Within r²SCAN, a dilute Zn impurity in Ga1 N3 Zr4 (P6₃/mmc) is found to have a solution energy of Zn on the Zr site of 1.84 eV, an enthalpy of solution of Zn substituting for Zr at the solubility limit of 2.07 eV and a volume change per Zn atom substituting for Zr of 0.1 Å3.